DFT results

[r2SCAN+rVV10] trigonal BeCl3Cs [P31]: calculated density = 3.09 g/cm3, E_coh = 3.73 eV/atom
[r2SCAN] orthorhombic AlO6OsSr2 [Cmmm]: heat of formation = -2.56 eV/atom
[r2SCAN] orthorhombic hafnium zirconate [Cmmm]: calculated density = 7.26 g/cm3, E_coh = 7.62 eV/atom
[rev-vdW-DF2] triclinic C3H2S3 [P1]: mean atomic volume = 16.1 A^3/atom
[r2SCAN+D4] 1T-zirconium disulphide [P-3m1]: magnetization M = 0.00 μB/atom
[PBE] CsCl-type iron monosilicide: calculated density = 6.64 g/cm3, E_compound − E_competing phases = 27 meV per atom, E_coh = 5.22 eV/atom, total DOS at the Fermi energy = 0.18 per eV per atom [lab value: FeSi (P213): density = 6.1 g/cm³ (300 K)]
[r2SCAN] monoclinic diniobium trioxide [C2/c]: heat of formation = -2.40 eV/atom
[r2SCANh] tetragonal pentalithium gallate [P-42m]: calculated bandgap energy = 5.57 eV